First-principles data

YScInAlO6 [R3], +3% uniaxial strain along [1-100] by SCAN => electron effective mass m* 0.46 m_e
orthorhombic GeSi₂O₆ [C222, #21], -0.5% uniaxial strain along [100] by DFT-PBEsol => strain energy E_s 0.120 meV per atom, uniaxial tensile stress (negative in compression) -0.584 GPa
hexagonal AlGaIn₂S₆ [P6̄m2, #187] by DFT (r2SCAN) => electron effective mass m* 0.15 m_e
Pt3S3Te2Se, sheet, +2% biaxial strain in its plane by hybrid DFT (HSE06) (remark: doubtful) => electron affinity (EA) 3.71 eV
monoclinic MoHfO₅ [C2/m, #12], Cm order with 86% unlike pairs by DFT-PBEsol => ω_max(Γ) of the simulation cell 950.0 cm-1, energy relative to the ordered Pm structure -68.65 meV per atom
HfWO4 [P4/mmm] by DFT-PBEsol => formation energy -2.51 eV/atom
HfZrO4 [Pmmn], +0.8% uniaxial strain along [001] by PET-OMat-S (machine-learned potential) => strain energy E_s 0.579 meV per atom, uniaxial tensile stress (negative in compression) 1.974 GPa
MgZn3O4 [P3m1] by MACE-MPA-0 (machine-learned potential) => volume 12.3 Å³ per atom
monoclinic FeMnP₂ [Cc, #9] by AM05 (remark: doubtful: it includes the strain energy of another functional's geometry) => energy relative to the ordered Pmn21 structure 13.63 meV per atom
trigonal GaSc₂BBi₄ [P3m1, #156] by DFT-PBE (remark: doubtful) => density of states within about 0.2 eV of the Fermi energy 0.164 states/eV per atom
trigonal PbSiGe₂ [P3m1, #156] by PET-MAD-S 1.6 (machine-learned potential) => volume 26.8 Å³ per atom
YSc2AlN4 [P1] by PBE0 => calculated minimum vertical band gap 2.257 eV